Ge–Ge bond scission in the Ge model cluster GeH2(GeH3)–GeH3 by F⁻(aq), 1 extra explicit H2O, 1 M etchant, direct path, no adduct / LC-ωPBE-D3(BJ)/SMD//B3LYP-D4 (remark: this method missed its lab check; with so few waters the barrier may be far off; ωB97M-V's barriers for Ge and SiGe are far above those from measured etch rates) / Gibbs free energy barrier at 25 °C (largest rise from the reactants or any preceding minimum) 138.0 kJ mol⁻¹ / log10 of the Eyring rate constant per bond (s⁻¹) at 25 °C and 1 M etchant -11.4
Si-Si bond-breaking attack of HF2⁻(aq) on the SiH(SiH3)2-SiH3 cluster model of silicon, associative attack at 1 molar etchant, with 6 more water molecules included explicitly / LC-ωPBE-D3(BJ)/SMD//B3LYP-D4 (remark: this method missed its lab check; rough, as its top isn't a saddle) / Gibbs free energy barrier at 25 °C (largest rise from the reactants or any preceding minimum) 144.3 kJ mol⁻¹ / log10 of the Eyring rate constant per bond (s⁻¹) at 25 °C and 1 M etchant -12.5
aqueous cleavage of the Si-O bond of SiF3-OSi(CH3)3 (a cluster model of a silylated oxide or low-k film) by water, neat H₂O, associative path, 3 added explicit H₂O / ωB97M-V/SMD//B3LYP-D4 (remark: this method missed its lab check) / Gibbs free energy barrier at 25 °C (largest rise from the reactants or any preceding minimum) 41.1 kJ mol⁻¹ / log10 of the pseudo-first-order Eyring rate constant per bond in s⁻¹ at 25 °C in pure water 5.6
the aqueous cleavage of the Si-O bond of Si(NH2)3-OSiH3 (a cluster model of silicon oxynitride) by F⁻ with NH4⁺, 3 further explicit waters, etchant at 1 mol/L, its parts already together, associative path / ωB97M-V/SMD//B3LYP-D4 (remark: this method missed its lab check; probably overstates the barrier, as another protonated group would leave first) / Gibbs free energy barrier at 25 °C (largest rise from the reactants or any preceding minimum, including off-path minima) 69.6 kJ mol⁻¹ / log₁₀(k_TST/s⁻¹) per bond (25 °C, [preassociated etchant] = 1 M) 0.6
the aqueous cleavage of the Si-Ge bond of Si(GeH3)(OH)2-GeH3 (a cluster model of SiGe) by HF2⁻, 2 further explicit waters, etchant at 1 mol/L, associative path / PBE0-D3(BJ)/SMD//B3LYP-D4 (remark: this method missed its lab check; ωB97M-V's barriers for Ge and SiGe are far above those from measured etch rates) / Gibbs free energy barrier at 25 °C (largest rise from the reactants or any preceding minimum) 51.7 kJ mol⁻¹ / log10 of the Eyring rate constant per bond (s⁻¹) at 25 °C and 1 M etchant 3.7
aqueous cleavage of the Sn-O bond of Sn(CH3)(OH)2-OSn(OH)2CH3 (a cluster model of a tin-oxo resist) by water, hydrolysis pathway, in pure water, 3 extra water molecules treated explicitly / ωB97M-V/SMD//B3LYP-D4 (remark: this method missed its lab check; the metal has fewer neighbors than in many solids, so may react far more easily than its film; the metal may hold too few waters; ωB97M-V's barriers on metals are below measured ones; forms with a further bridge, which can be much lower, were left out) / Gibbs free energy barrier at 25 °C (largest rise from the reactants or any preceding minimum) 19.7 kJ mol⁻¹ / log10 of the pseudo-first-order Eyring rate constant per bond in s⁻¹ at 25 °C in pure water 9.4
aqueous Si-N scission of SiF3-N(SiH3)2 (SiN cluster model) by 2 HF, associative mechanism, not the lowest pathway located, 3 additional explicit waters, preformed etchant complex at 1 mol/L / ωB97M-V/SMD//B3LYP-D4 (remark: this method missed its lab check; ωB97M-V's Si-N barriers are far below those from measured etch rates) / Gibbs free energy barrier at 25 °C (largest rise from the reactants or any preceding minimum) 39.4 kJ mol⁻¹
the aqueous cleavage of the Mo-O bond of MoO2(OH)-OMoO2OH (a cluster model of MoO3) by water, no further explicit waters, etchant at 1 mol/L, hydrolysis / ωB97M-V/SMD//B3LYP-D4 (remark: this method missed its lab check; the metal has fewer neighbors than in many solids, so may react far more easily than its film; the metal may hold too few waters; ωB97M-V's barriers on metals are below measured ones; forms with a further bridge, which can be much lower, were left out) / Gibbs free energy barrier at 25 °C (largest rise from the reactants or any preceding minimum) 32.5 kJ mol⁻¹ / log10 of the pseudo-first-order Eyring rate constant per bond in s⁻¹ at 25 °C in pure water 7.1
aqueous-phase scission of the zirconium–oxygen bond in Zr(OH)3-OZr(OH)3 (a molecular model for ZrO2) by H2SO4, 1 M pre-complexed etchant, +3 explicit H2O, new metal-ligand bond forms first / ωB97M-V/C-PCM//B3LYP-D4 (remark: this method missed its lab check; the metal has fewer neighbors than in many solids, so may react far more easily than its film; the metal may hold too few waters; ωB97M-V's barriers on metals are below measured ones; forms with a further bridge, which can be much lower, were left out) / Gibbs free energy barrier at 25 °C (largest rise from the reactants or any preceding minimum) 68.4 kJ mol⁻¹ / log₁₀(k_TST/s⁻¹) per bond (25 °C, [preassociated etchant] = 1 M) 0.8
the aqueous cleavage of the Sc-O bond of ScCl2(H2O)-OSc(OH)2(H2O) (a cluster model of Sc2O3) by F⁻, 3 further explicit waters, etchant at 1 mol/L, a path on which the metal first binds the new group / ωB97M-V/C-PCM//B3LYP-D4 (remark: this method missed its lab check; another path, with a much lower barrier, may be taken instead; the metal has fewer neighbors than in many solids, so may react far more easily than its film; the metal may hold too few waters; ωB97M-V's barriers on metals are below measured ones; forms with a further bridge, which can be much lower, were left out) / Gibbs free energy barrier at 25 °C (largest rise from the reactants or any preceding minimum) 58.6 kJ mol⁻¹ / log10 of the Eyring rate constant per bond (s⁻¹) at 25 °C and 1 M etchant 2.5
Si–N bond cleavage in the silicon nitride cluster model Si(NHSiH3)2(NH2)-NHSiH3 by HF with HCl in aqueous solution, 3 additional explicit water molecules, 1 M preassociated etchant, associative pathway / LC-ωPBE-D3(BJ)/SMD//B3LYP-D4 (remark: this method missed its lab check; ωB97M-V's Si-N barriers are far below those from measured etch rates) / Gibbs free energy barrier at 25 °C (largest rise from the reactants or any preceding minimum) 27.5 kJ mol⁻¹ / log₁₀(k_TST/s⁻¹) per bond (25 °C, [preassociated etchant] = 1 M) 8.0
Si–N bond cleavage by F⁻ in the silicon nitride cluster model SiF3-NHSiH3 in aqueous solution, 1 M etchant, 6 more waters treated explicitly, associative channel, distinct from the lowest-lying path found / ωB97M-V/SMD//B3LYP-D4 (remark: this method missed its lab check; ωB97M-V's Si-N barriers are far below those from measured etch rates) / Gibbs free energy barrier at 25 °C (largest rise from the reactants or any preceding minimum) 21.5 kJ mol⁻¹
Si–N bond cleavage in the silicon nitride cluster model Si(NH2)3-NHSiH3 by HF with H3PO4 in aqueous solution, associative mechanism, not the lowest pathway located, 3 additional explicit waters, preformed etchant complex at 1 mol/L / ωB97M-V/C-PCM//B3LYP-D4 (remark: this method missed its lab check; the vibrations don't confirm a saddle; ωB97M-V's Si-N barriers are far below those from measured etch rates) / Gibbs free energy barrier at 25 °C (largest rise from the reactants or any preceding minimum) 66.1 kJ mol⁻¹
the aqueous cleavage of the Si-O bond of Si(OSiH3)2(OH)-OSiH3 (a cluster model of SiO2) by H3PO4 with H3O⁺, 3 further explicit waters, etchant at 1 mol/L, its parts already together, associative path / ωB97M-V/C-PCM//B3LYP-D4 (remark: this method missed its lab check) / Gibbs free energy barrier at 25 °C (largest rise from the reactants or any preceding minimum) 88.7 kJ mol⁻¹ / log₁₀(k_TST/s⁻¹) per bond (25 °C, [preassociated etchant] = 1 M) -2.7
the aqueous cleavage of the Ge-Si bond of Ge(SiH3)(OH)2-SiH3 (a cluster model of SiGe) by OH⁻, 2 further explicit waters, etchant at 1 mol/L, associative path / PBE0-D3(BJ)/SMD//B3LYP-D4 (remark: this method missed its lab check; ωB97M-V's barriers for Ge and SiGe are far above those from measured etch rates) / Gibbs free energy barrier at 25 °C (largest rise from the reactants or any preceding minimum) 61.4 kJ mol⁻¹ / log10 of the Eyring rate constant per bond (s⁻¹) at 25 °C and 1 M etchant 2.0
Ga–P bond oxidation in Ga(OH)2(H2O)-PH2 (GaP model cluster) by aqueous HO2⁻, alternative path (not the lowest found) via multi-step oxidation, 3 extra explicit waters, 1 M etchant / PBE0-D3(BJ)/SMD//B3LYP-D4 (remark: this method missed its lab check; the metal has fewer neighbors than in many solids, so may react far more easily than its film; the metal may hold too few waters; ωB97M-V's barriers on metals are below measured ones) / Gibbs free energy barrier at 25 °C (largest rise from the reactants or any preceding minimum) 104.3 kJ mol⁻¹
aqueous cleavage of the Si-P bond of SiH2(OH)-PH2 (a cluster model of phosphorus-doped silicon) by OH⁻ with N(CH3)4⁺, 3 additional explicit water molecules, 1 M preassociated etchant, associative pathway / PBE0-D3(BJ)/SMD//B3LYP-D4 (remark: this method missed its lab check) / Gibbs free energy barrier at 25 °C (largest rise from the reactants or any preceding minimum) 57.6 kJ mol⁻¹ / log₁₀(k_TST/s⁻¹) per bond (25 °C, [preassociated etchant] = 1 M) 2.7
the aqueous cleavage of the Si-N bond of Si(OSiH3)2(NH2)-NHSiH3 (a cluster model of silicon oxynitride) by HF2⁻ with NH4⁺, 3 further explicit waters, etchant at 1 mol/L, its parts already together, associative path / r2SCAN-D4/SMD//B3LYP-D4 (remark: this method missed its lab check; probably overstates the barrier, as another protonated group would leave first; ωB97M-V's Si-N barriers are far below those from measured etch rates) / Gibbs free energy barrier at 25 °C (largest rise from the reactants or any preceding minimum) 35.3 kJ mol⁻¹ / log₁₀(k_TST/s⁻¹) per bond (25 °C, [preassociated etchant] = 1 M) 6.6
Ge–Ge bond scission in Ge(GeH3)3-GeH3 (Ge cluster model) by aqueous HF2⁻ in the presence of NH4⁺, 3 additional explicit water molecules, 1 M preassociated etchant, direct pathway without adduct formation / PBE0-D3(BJ)/SMD//B3LYP-D4 (remark: this method missed its lab check; ωB97M-V's barriers for Ge and SiGe are far above those from measured etch rates) / Gibbs free energy barrier at 25 °C (largest rise from the reactants or any preceding minimum) 174.4 kJ mol⁻¹ / log₁₀(k_TST/s⁻¹) per bond (25 °C, [preassociated etchant] = 1 M) -17.8
the aqueous cleavage of the Sn-O bond of Sn(OH)3-OSn(OH)3 (a cluster model of SnO2) by HF2⁻, 2 further explicit waters, etchant at 1 mol/L, a path on which the metal first binds the new group / LC-ωPBE-D3(BJ)/SMD//B3LYP-D4 (remark: this method missed its lab check; the metal has fewer neighbors than in many solids, so may react far more easily than its film; the metal may hold too few waters; ωB97M-V's barriers on metals are below measured ones; forms with a further bridge, which can be much lower, were left out) / Gibbs free energy barrier at 25 °C (largest rise from the reactants or any preceding minimum) 56.0 kJ mol⁻¹ / log10 of the Eyring rate constant per bond (s⁻¹) at 25 °C and 1 M etchant 3.0
the aqueous cleavage of the Si-H bond of Si(SiH3)2(OH)-H (a cluster model of silicon) by water (helped by H3PO4), 3 further explicit waters, etchant at 1 mol/L, an alternative to the lowest path found, direct path with no adduct / LC-ωPBE-D3(BJ)/SMD//B3LYP-D4 (remark: this method missed its lab check) / Gibbs free energy barrier at 25 °C (largest rise from the reactants or any preceding minimum) 106.5 kJ mol⁻¹
Hf–N bond scission by HF(aq) in the HfF3-NHHf(OH)3 cluster model of an oxidized Hf nitride surface, 3 added explicit waters, c(etchant) = 1 mol/L, via initial addition of the new group to the metal / ωB97M-V/C-PCM//B3LYP-D4 (remark: this method missed its lab check; the metal has fewer neighbors than in many solids, so may react far more easily than its film; the metal may hold too few waters; ωB97M-V's barriers on metals are below measured ones; forms with a further bridge, which can be much lower, were left out) / Gibbs free energy barrier at 25 °C (largest rise from the reactants or any preceding minimum) 81.5 kJ mol⁻¹ / log10 of the Eyring rate constant per bond (s⁻¹) at 25 °C and 1 M etchant -1.5
aqueous scission of the Si-Si bond in SiHF-Si by OH⁻ together with N(CH3)4⁺ on the edge of a 10-atom silicon cage terminated with H, a cluster model of Si (100), 3 additional explicit water molecules, 1 M preassociated etchant, associative pathway / ωB97M-V/C-PCM//B3LYP-D4 (remark: this method missed its lab check; rough, as its top isn't a saddle) / Gibbs free energy barrier at 25 °C (largest rise from the reactants or any preceding minimum) 35.0 kJ mol⁻¹ / log₁₀(k_TST/s⁻¹) per bond (25 °C, [preassociated etchant] = 1 M) 6.7
the aqueous cleavage of the Si-O bond of Si(OH)2-O in the ring Si(OH)2O(SiH2O)2 (a cluster model of strained SiO2) by water (helped by NH3), 3 further explicit waters, etchant at 1 mol/L, associative path / r2SCAN-D4/SMD//B3LYP-D4 (remark: this method missed its lab check) / Gibbs free energy barrier at 25 °C (largest rise from the reactants or any preceding minimum) 41.5 kJ mol⁻¹ / log10 of the Eyring rate constant per bond (s⁻¹) at 25 °C and 1 M etchant 5.5
the aqueous oxidation of the Si-H bond of Si(SiH3)2(OH)-H (a cluster model of silicon) by H2SO5, 3 further explicit waters, etchant at 1 mol/L, its parts already together, an alternative to the lowest path found, one-step oxidation / ωB97M-V/SMD//B3LYP-D4 (remark: this method missed its lab check; probably too high, as this functional overestimates saddles with a long O-O bond) / Gibbs free energy barrier at 25 °C (largest rise from the reactants or any preceding minimum) 124.3 kJ mol⁻¹
the aqueous cleavage of the Si-N bond of Si(NH2)2(OH)-NHSiH3 (a cluster model of silicon nitride) by F⁻, 4 further explicit waters, etchant at 1 mol/L, associative path / PBE0-D3(BJ)/SMD//B3LYP-D4 (remark: this method missed its lab check; ωB97M-V's Si-N barriers are far below those from measured etch rates) / Gibbs free energy barrier at 25 °C (largest rise from the reactants or any preceding minimum) 55.4 kJ mol⁻¹ / log10 of the Eyring rate constant per bond (s⁻¹) at 25 °C and 1 M etchant 3.1
reaction of HF2⁻ with SiF3-CH2F in water that breaks the Si-C bond (cluster model of an as-made or post-plasma low-k film), associative attack at 1 molar etchant, with 3 more water molecules included explicitly / LC-ωPBE-D3(BJ)/SMD//B3LYP-D4 (remark: this method missed its lab check) / Gibbs free energy barrier at 25 °C (largest rise from the reactants or any preceding minimum) 101.6 kJ mol⁻¹ / log10 of the Eyring rate constant per bond (s⁻¹) at 25 °C and 1 M etchant -5.0
aqueous-phase scission of the germanium–oxygen bond in Ge(SiH3)3-OH (a molecular model for SiGe) by HCl, 3 extra explicit H2O, preassociated etchant at 1 mol/L, alternative to the lowest path found, direct route, no adduct / ωB97M-V/C-PCM//B3LYP-D4 (remark: this method missed its lab check) / Gibbs free energy barrier at 25 °C (largest rise from the reactants or any preceding minimum) 19.5 kJ mol⁻¹
the aqueous cleavage of the Si-O bond of Si(NH2)3-OSiH3 (a cluster model of silicon oxynitride) by two HF, 3 further explicit waters, etchant at 1 mol/L, its parts already together, associative path / LC-ωPBE-D3(BJ)/SMD//B3LYP-D4 (remark: this method missed its lab check; probably overstates the barrier, as another protonated group would leave first) / Gibbs free energy barrier at 25 °C (largest rise from the reactants or any preceding minimum) 78.9 kJ mol⁻¹ / log₁₀(k_TST/s⁻¹) per bond (25 °C, [preassociated etchant] = 1 M) -1.0
the aqueous oxidation of the Si-H bond of SiF3-H by ClO⁻, 3 further explicit waters, etchant at 1 mol/L, an alternative to the lowest path found, multistep oxidation / ωB97M-V/C-PCM//B3LYP-D4 (remark: this method missed its lab check; rough, as a constrained structure stands in for a saddle; only the oxidant's O transfer was searched, and its Cl transfer may be much faster) / Gibbs free energy barrier at 25 °C (largest rise from the reactants or any preceding minimum) 70.7 kJ mol⁻¹
the aqueous cleavage of the W-O bond of WO2(OH)-OWO2OH (a cluster model of WO3) by HF, 1 further explicit water, etchant at 1 mol/L, a path on which the metal first binds the new group / PBE0-D3(BJ)/SMD//B3LYP-D4 (remark: this method missed its lab check; the vibrations don't confirm a saddle; the metal has fewer neighbors than in many solids, so may react far more easily than its film; the metal may hold too few waters; ωB97M-V's barriers on metals are below measured ones; forms with a further bridge, which can be much lower, were left out) / Gibbs free energy barrier at 25 °C (largest rise from the reactants or any preceding minimum) 47.9 kJ mol⁻¹ / log10 of the Eyring rate constant per bond (s⁻¹) at 25 °C and 1 M etchant 4.4
aqueous-phase scission of the silicon–oxygen bond in Si(OH)3-OSi(OSiH3)3 (a molecular model for SiO2) by H3PO4, associative attack at 1 molar etchant, with 3 more water molecules included explicitly / LC-ωPBE-D3(BJ)/SMD//B3LYP-D4 (remark: this method missed its lab check) / Gibbs free energy barrier at 25 °C (largest rise from the reactants or any preceding minimum) 69.0 kJ mol⁻¹ / log10 of the Eyring rate constant per bond (s⁻¹) at 25 °C and 1 M etchant 0.7